Na2Tl3Br5, (100)-cut slab, slab thickness of about 13 Å, indexed in the ordered cell, Tl atoms nearest the surface replaced with In by DFT-r2SCAN → VBM depth below vacuum 6.2 eV
BiSbSeTe2 in R-3m, no. 166, 2D sheet, 2-layer by r²SCAN+D4 → VBM depth below vacuum 5.2 eV
HfPtS3Se, P on the Se site in a sheet, with 25% phosphorus by DFT (LDA) (remark: doubtful) → VBM depth below vacuum 6.2 eV
CdZn4Se4Te(100) surface in I-4m2, no. 119, 6.2 Å thick by DFT-PBEsol → VBM depth below vacuum 5.3 eV
Ba2MgO3(001) surface in C2/c, no. 15, 12.5 Å thick by DFT-HSE06 → VBM depth below vacuum 4.9 eV
copper molybdate-III(001) surface, 11.6 Å thick by DFT-r2SCAN (remark: not the ground state) → VBM depth below vacuum 6.9 eV
rubidium hydrosulfide(100) surface in Cmcm, no. 63, 4.9 Å thick by BLYP → VBM depth below vacuum 4.4 eV
Bi2SO6 in C2/c, (001) surface, 11.7 Å film by HISS → VBM depth below vacuum 7.2 eV
Ca2CrN3(100) surface in P-1, no. 2, 14.1 Å thick by DFT-r2SCAN → VBM depth below vacuum 2.5 eV
InAl2NAs2(11-20) surface in P3m1, no. 156, 3.9 Å thick by DFT-PBEsol → VBM depth below vacuum 5.3 eV
KLiPdCl6 in P312, (11-20) surface, 9.4 Å film by optB88-vdW → VBM depth below vacuum 7.4 eV
ordered In0.25Ga0.75Se, neutral Se vacancy defect (site 2 of 4) in a sheet, calculated in a cell of 32 atoms by HISS (remark: doubtful) → VBM depth below vacuum 6.2 eV
BaGaSnH in P3m1, (11-20) surface, 9.0 Å film by DFT-r2SCAN → VBM depth below vacuum 3.9 eV
magnesium nitride(10-10) surface in P63/mmc, no. 194, 6.0 Å thick by DFT (LDA) → VBM depth below vacuum 3.7 eV
In2Po5 in C2/m, no. 12, 2D sheet, 1-layer-thick film by rVV10 → VBM depth below vacuum 4.8 eV
Mg2CdZnO4(010) surface in Cm, no. 8, 6.7 Å thick by r²SCAN+rVV10 → VBM depth below vacuum 5.9 eV